Computed values

## NaLiMn4S8 in F-43m, #216, under 15 GPa
DFT (PBEsol) results
volume: 15.0 Å³/atom

## SiSn in P-3m1
PW91 results
volume: 27.5 Å³/atom